First-principles data

crystal, space group, system, functional, remark, result
ruthenium aluminide, "Pm-3m, no. 221", "in shear on (001) along [100], other stresses relaxed", PBEsol, past the first instability in r2SCAN, true shear stress (at 17.5% shear strain) 19.7 GPa; true shear stress (at 21% shear strain) 21.7 GPa; true shear stress (at 24.5% shear strain) 23.0 GPa; true shear stress (at 28% shear strain) 23.5 GPa; true shear stress (at 28.9% shear strain) 23.5 GPa; true shear stress (at 29.8% shear strain) 23.5 GPa
"C2H2_ad → CHC_ad + H_ad on IrSi (011) (Si-terminated, axes b < a < c)", -, -, rev-vdW-DF2, not checked against measurements, reaction energy (each species adsorbed separately) 0.57 eV
"H-covered GaN(0001), strained by +1.5% in its plane", -, "reaction H* + H* → H2(g) (recombinative desorption) at two neighbouring top atoms (Ga-H and Ga-H), H on three top atoms in four, 1.08 nm² cell", r2SCAN+rVV10, -, "H-H distance at the transition state (a bond that the reaction forms) 0.77 Å; Ga-H distance at the transition state (a bond that the reaction breaks, shorter of two) 2.47 Å; Ga-H distance at the transition state (a bond that the reaction breaks, longer of two) 2.48 Å; lower bound on the transition state's imaginary frequency 356 cm-1"
gaseous AlCl2(NSi2H6)⁻, -, "doublet, anion of: dichloro(disilylamido)aluminium", ωB97X-D3(BJ), -, Hirshfeld charge on the Al atom 0.18 e; least positive Hirshfeld charge on one Cl atom -0.34 e; most positive Hirshfeld charge on one Cl atom -0.32 e; Hirshfeld charge on the disilylamido ligand -0.53 e; Hirshfeld spin population on the Al atom 0.73; lowest Hirshfeld spin population on one Cl atom 0.07